First-principles data

Calculations on non-crystalline AlON (44.4 at.% Al, 33.3 at.% O and 22.2 at.% N) with r²SCAN+rVV10 (remark: a learned potential made the glass) yield a harmonic heat capacity (100 K) of 0.200 J/(g K), a harmonic heat capacity (150 K) of 0.372 J/(g K), a harmonic heat capacity (200 K) of 0.531 J/(g K), a harmonic heat capacity (250 K) of 0.665 J/(g K), a harmonic heat capacity (300 K) of 0.771 J/(g K) and a harmonic heat capacity (400 K) of 0.918 J/(g K).
Calculations on amorphous Si46N34C20 at 2.736 g/cm³ with r²SCAN+rVV10 (remark: a learned potential made the glass; the glass is under strong stress) yield a harmonic heat capacity (100 K) of 0.162 J/(g K), a harmonic heat capacity (150 K) of 0.328 J/(g K), a harmonic heat capacity (200 K) of 0.485 J/(g K), a harmonic heat capacity (250 K) of 0.621 J/(g K), a harmonic heat capacity (300 K) of 0.732 J/(g K) and a harmonic heat capacity (400 K) of 0.892 J/(g K).
Calculations on non-crystalline Si0.696C0.217N0.087:H (8 at.% H, density 2.433 g/cm³) with r²SCAN+rVV10 (remark: a learned potential made the glass) yield a harmonic heat capacity (500 K) of 0.955 J/(g K) and a harmonic heat capacity (600 K) of 1.00 J/(g K).
With r²SCAN+rVV10, we obtain for non-crystalline titanium aluminum lanthanum oxide (Al/(Ti+Al+La) = 0.2, La/(Ti+Al+La) = 0.17) (remark: a learned potential made the glass) a harmonic heat capacity (500 K) of 0.697 J/(g K) and a harmonic heat capacity (600 K) of 0.724 J/(g K).
With r²SCAN, we obtain for a-FeNiP (atomic ratio Fe:Ni:P = 50:25:25) (remark: a learned potential made the glass) a harmonic heat capacity (500 K) of 0.477 J/(g K) and a harmonic heat capacity (600 K) of 0.482 J/(g K).
Calculations on non-crystalline silicon boron calcium lanthanum oxide (B/(Si+B+Ca+La) = 0.3, Ca/(Si+B+Ca+La) = 0.1, La/(Si+B+Ca+La) = 0.08) with r²SCAN+rVV10 (remark: a learned potential made the glass) yield a harmonic heat capacity (100 K) of 0.266 J/(g K), a harmonic heat capacity (150 K) of 0.396 J/(g K), a harmonic heat capacity (200 K) of 0.504 J/(g K), a harmonic heat capacity (250 K) of 0.594 J/(g K), a harmonic heat capacity (300 K) of 0.670 J/(g K) and a harmonic heat capacity (400 K) of 0.788 J/(g K).
Calculations on amorphous Fe53Co31B16 with r²SCAN (remark: a learned potential made the glass) yield a harmonic heat capacity (500 K) of 0.479 J/(g K) and a harmonic heat capacity (600 K) of 0.486 J/(g K).
Calculations on a-Fe–Ga–B (66 at.% Fe, 8 at.% Ga and 26 at.% B) with r²SCAN (remark: a learned potential made the glass) yield a harmonic heat capacity (100 K) of 0.229 J/(g K), a harmonic heat capacity (150 K) of 0.330 J/(g K), a harmonic heat capacity (200 K) of 0.394 J/(g K), a harmonic heat capacity (250 K) of 0.436 J/(g K), a harmonic heat capacity (300 K) of 0.464 J/(g K) and a harmonic heat capacity (400 K) of 0.497 J/(g K).
With r²SCAN+rVV10, we obtain for amorphous Ge27S73 (remark: a learned potential made the glass) a harmonic heat capacity (100 K) of 0.289 J/(g K), a harmonic heat capacity (150 K) of 0.382 J/(g K), a harmonic heat capacity (200 K) of 0.443 J/(g K), a harmonic heat capacity (250 K) of 0.482 J/(g K), a harmonic heat capacity (300 K) of 0.508 J/(g K) and a harmonic heat capacity (400 K) of 0.536 J/(g K).
With r²SCAN+rVV10, we obtain for non-crystalline silicon calcium yttrium oxide (Ca/(Si+Ca+Y) = 0.17, Y/(Si+Ca+Y) = 0.11) (remark: a learned potential made the glass) a harmonic heat capacity (100 K) of 0.260 J/(g K), a harmonic heat capacity (150 K) of 0.400 J/(g K), a harmonic heat capacity (200 K) of 0.512 J/(g K), a harmonic heat capacity (250 K) of 0.602 J/(g K), a harmonic heat capacity (300 K) of 0.677 J/(g K) and a harmonic heat capacity (400 K) of 0.787 J/(g K).
Calculations on amorphous Al56Si44 oxynitride with 50% N with r²SCAN+rVV10 (remark: a learned potential made the glass) yield a harmonic heat capacity (500 K) of 0.987 J/(g K) and a harmonic heat capacity (600 K) of 1.05 J/(g K).
Calculations on amorphous GeS with r²SCAN+rVV10 (remark: a learned potential made the glass) yield a harmonic heat capacity (100 K) of 0.272 J/(g K), a harmonic heat capacity (150 K) of 0.351 J/(g K), a harmonic heat capacity (200 K) of 0.395 J/(g K), a harmonic heat capacity (250 K) of 0.420 J/(g K), a harmonic heat capacity (300 K) of 0.435 J/(g K) and a harmonic heat capacity (400 K) of 0.452 J/(g K).
With r²SCAN, we obtain for non-crystalline NiTaB (atomic ratio Ni:Ta:B = 50:10:40) (remark: a learned potential made the glass) a harmonic heat capacity (100 K) of 0.181 J/(g K), a harmonic heat capacity (150 K) of 0.261 J/(g K), a harmonic heat capacity (200 K) of 0.317 J/(g K), a harmonic heat capacity (250 K) of 0.357 J/(g K), a harmonic heat capacity (300 K) of 0.385 J/(g K) and a harmonic heat capacity (400 K) of 0.420 J/(g K).
With r²SCAN+rVV10, we obtain for non-crystalline Ge–Sb–Te–Se (17 at.% Ge, 30 at.% Sb, 34 at.% Te and 19 at.% Se) (remark: a learned potential made the glass) a harmonic heat capacity (100 K) of 0.186 J/(g K), a harmonic heat capacity (150 K) of 0.209 J/(g K), a harmonic heat capacity (200 K) of 0.218 J/(g K), a harmonic heat capacity (250 K) of 0.223 J/(g K), a harmonic heat capacity (300 K) of 0.226 J/(g K) and a harmonic heat capacity (400 K) of 0.229 J/(g K).
Calculations on non-crystalline SiBON (34 at.% Si, 1.8 at.% B, 51.4 at.% O and 12.8 at.% N) with r²SCAN+rVV10 (remark: a learned potential made the glass; the cells have voids) yield a harmonic heat capacity (100 K) of 0.240 J/(g K), a harmonic heat capacity (150 K) of 0.391 J/(g K), a harmonic heat capacity (200 K) of 0.522 J/(g K), a harmonic heat capacity (250 K) of 0.634 J/(g K), a harmonic heat capacity (300 K) of 0.729 J/(g K) and a harmonic heat capacity (400 K) of 0.876 J/(g K).
Calculations on non-crystalline HfLuSiON (22.5 at.% Hf, 16.4 at.% Lu, 2 at.% Si, 29.5 at.% O and 29.5 at.% N) with r²SCAN+rVV10 (remark: a learned potential made the glass) yield a harmonic heat capacity (100 K) of 0.113 J/(g K), a harmonic heat capacity (150 K) of 0.160 J/(g K), a harmonic heat capacity (200 K) of 0.196 J/(g K), a harmonic heat capacity (250 K) of 0.223 J/(g K), a harmonic heat capacity (300 K) of 0.244 J/(g K) and a harmonic heat capacity (400 K) of 0.270 J/(g K).